HSE06 gives Zr2Zn (I4/mmm, no. 139) (remark: doubtful: it includes the strain energy of another functional's geometry) a formation energy per atom of -0.2 eV per atom.

PBEsol predicts that BeZnSeTe (R3m, no. 160) has a formation energy per atom of -0.5 eV per atom.

PBEsol predicts that AuNi7 (Fm-3m, no. 225) has a magnetic moment per atom of 0.5 μB/atom.

r2SCAN gives MgZnS2 (I-42d) (+2% uniaxial strain along [110]) (remark: without LO-TO splitting) a highest-frequency Γ mode without LO–TO splitting of 349 cm⁻¹.

PBEsol gives HfIn2Ga (I-4m2, no. 119) a compression modulus of 93 GPa.

HSE06 predicts that CdZnHg2Se3Te (Cm) has a conduction-band effective mass of 0.05 mₑ.

HSE06 gives TiSnSSe3 (P3m1) (at 1.5 GPa) a computed Eg of 0.7 eV.

HSE06+D3(BJ) gives ScSb3SeTe5 (Pm) (remark: doubtful) a conduction-band effective mass of 0.20 mₑ.

PBEsol predicts that Ca3AlO (Pm-3m, no. 221) ([110] axis strained uniaxially by -1%) has an electronic density of states near the Fermi level (within about 0.2 eV) of 0.712 states/eV per atom.

r2SCAN predicts that TiPtCuAl (F-43m) has a formation energy per atom of -0.8 eV per atom.

AM05 predicts that TiRu5 (P-62m, no. 189) has a computed Eg of 0.0 eV.

PBEsol gives W2Al (I4/mmm, no. 139) (in the V2Al lattice) (remark: without LO-TO splitting) a highest-frequency Γ mode without LO–TO splitting of 389 cm⁻¹.